Simulation summary

SevenNet-l3i5+D3(BJ) (machine-learned potential) gives rhombohedral NbTaNa₂O₆ in R3, rhombohedral a bulk modulus B0 of 120 GPa.

PBE+D4 gives MgZnSe2 in R3m a bulk modulus B0 of 53 GPa.